Simulation summary

Formula  Case  Functional  Remark  Lowest principal value of the elastic dipole (positive if it expands the crystal) (charge -1, Fermi level at the valence band top) [eV]  Middle principal value of the elastic dipole (positive if it expands the crystal) (charge -1, Fermi level at the valence band top) [eV]  Highest principal value of the elastic dipole (positive if it expands the crystal) (charge -1, Fermi level at the valence band top) [eV]
Si  B-vacancy complex (V_Si–B_Si), ground-state configuration along the migration path  DFT-HSE06  a rival form or path lies close; the same calculation in r2SCAN missed its lab check  -15.1  -15.1  -8.2